First-principles data

YSnSi (yttrium tin silicide) (Fdd2) was studied in PBEsol, where its density of states within about 0.4 eV of the Fermi level equals 0.409 states/eV per atom.

Within r2SCAN+SOC, Ti substituting for Hf in Hf4Co7Ge6 (Im-3m) (1 in 8) is found to have a density of states within about 0.4 eV of the Fermi level of 0.519 states/eV per atom.

Within r2SCAN+SOC, a neutral missing indium atom in PdAu<sub>2</sub>In intermetallic (I-4m2) (simulation box of 32 atoms) is found to have a density of states within about 0.4 eV of the Fermi level of 0.328 states/eV per atom.

Within r2SCAN, a neutral argon interstitial defect in Hf<sub>12</sub>TiAl<sub>3</sub> intermetallic (P4/mmm) (simulation box of 32 atoms) is found to have a density of states within about 0.4 eV of the Fermi level of 0.885 states/eV per atom.

Within MS1, Ti<sub>2</sub>Sn intermetallic (P6<sub>3</sub>/mmc) is found to have a density of states within about 0.4 eV of the Fermi level of 0.797 states/eV per atom.

Within PBEsol, a neutral missing lanthanum atom in La<sub>2</sub>IrPt<sub>3</sub>Ga<sub>4</sub> intermetallic (P-4m2) (simulation box of 30 atoms) is found to have a density of states within about 0.4 eV of the Fermi level of 0.544 states/eV per atom.

Within mBEEF, PtPd<sub>4</sub>Cu<sub>3</sub> intermetallic (Pmma) is found to have a density of states within about 0.4 eV of the Fermi level of 0.849 states/eV per atom.

Zirconium at the titanium position in TiSi<sub>2</sub> (titanium disilicide) (P3<sub>2</sub>12) (1 of 9 replaced) was studied in PBEsol, where its density of states within about 0.4 eV of the Fermi level equals 0.420 states/eV per atom.

Within optB88-vdW, La<sub>6</sub>IrTe<sub>2</sub> (lanthanum iridium telluride) (P31m) is found to have a density of states within about 0.4 eV of the Fermi level of 1.102 states/eV per atom.

Within r2SCAN-L, lead at the tin position (11-fold site) in Pd<sub>2</sub>Sn intermetallic (P-62m) (doped with 16.7% lead) is found to have a density of states within about 0.4 eV of the Fermi level of 0.295 states/eV per atom.

A neutral Ru vacancy in Ba3RuN3 (P63/m) (28-atom cell) was studied in r2SCAN, where its density of states within about 0.4 eV of the Fermi level equals 0.642 states/eV per atom.

Neutral antisite copper on the indium sublattice in CaCuIn intermetallic (P31m) (simulation box of 27 atoms) was studied in r2SCAN+SOC, where its density of states within about 0.4 eV of the Fermi level equals 0.522 states/eV per atom.

Within HSE12s, a neutral Al-on-Ag antisite in Ti2AgAl3 (P3m1) (24-atom cell) is found to have a density of states within about 0.4 eV of the Fermi level of 0.473 states/eV per atom.

Within BEEF-vdW, bismuth at the palladium position in TaPd intermetallic (P4/nmm) (1 of 16 replaced) is found to have a density of states within about 0.4 eV of the Fermi level of 0.708 states/eV per atom.

Within PBEsol, a neutral oxygen interstitial defect in Nb<sub>2</sub>Pd<sub>9</sub>Zn intermetallic (P4/mmm) (simulation box of 24 atoms) (remark: doubtful: the average over energy may be far from the value at the Fermi level itself, and can even change the other way) is found to have a density of states within about 0.4 eV of the Fermi level of 0.419 states/eV per atom.

Within PBEsol, Ca substituting for Pt in Pt2Si (I4/mmm) (1 in 16) is found to have a density of states within about 0.4 eV of the Fermi level of 0.423 states/eV per atom.

Within r2SCAN, tin at the antimony position in Sr<sub>3</sub>Pd<sub>4</sub>Bi<sub>2</sub>Sb<sub>2</sub> (strontium palladium bismuth antimonide) (P-3m1) (doped with 16.7% tin) is found to have a density of states within about 0.4 eV of the Fermi level of 0.379 states/eV per atom.

A neutral O vacancy in La6Al2O (Fm-3m) (36-atom cell) was studied in PBEsol, where its density of states within about 0.4 eV of the Fermi level equals 1.064 states/eV per atom.

Within r2SCAN+SOC, tin at the arsenic position in BiAsSe (Pnma) (1 of 8 replaced) is found to have a density of states within about 0.4 eV of the Fermi level of 0.187 states/eV per atom.

V<sub>5</sub>Al intermetallic (C2/m) was studied in r2SCAN, where its density of states within about 0.4 eV of the Fermi level equals 0.992 states/eV per atom.

Lanthanum at the strontium position (5-fold site) in Sr<sub>5</sub>InGa<sub>5</sub> intermetallic (P-6m2) (1 of 15 replaced) was studied in optB88-vdW, where its density of states within about 0.4 eV of the Fermi level equals 0.529 states/eV per atom.

Within BLYP, A15 Ta<sub>3</sub>Au is found to have a density of states within about 0.4 eV of the Fermi level of 1.125 states/eV per atom.

Within r2SCAN, neutral antisite vanadium on the manganese sublattice in V<sub>2</sub>MoMn intermetallic (P4/mmm) (simulation box of 32 atoms) is found to have a density of states within about 0.4 eV of the Fermi level of 0.630 states/eV per atom.

Within LDA, Pd<sub>2</sub>Au<sub>4</sub>In<sub>5</sub>Sn<sub>3</sub> intermetallic (P1) is found to have a density of states within about 0.4 eV of the Fermi level of 0.361 states/eV per atom.